First-principles data

HSE06 hybrid DFT gives N on O's site near the interface of Al2O3 on Al0.25Ga0.75N(0001) (2.8 Å into the amorphous Al2O3 from interface 1, the Ga face, (0001), of Al0.25Ga0.75N against Al2O3, at a site bonded to 4 Al) (remark: one site in one model; a metastable level; this method missed its lab check; includes rebonding) a Franck–Condon (vertical) charge transition level, 0 → -1, above the Al0.25Ga0.75N valence band edge of 3.52 eV, an energy gained by relaxing the defect in charge state -1 from the geometry of charge state 0 of 2.63 eV and a mass-weighted displacement ΔQ between charge states 0 and -1 of 8.4 amu^½ Å.